First-principles data

formula & symmetry & functional & bulk modulus B [GPa] \\
\hline
TiZr$_3$Ba$_4$O$_{12}$ & P4/mmm & DFT-r2SCAN & 166 \\
NbCsTeO$_6$ & P4$_1$22 & DFT-r2SCAN & 127 \\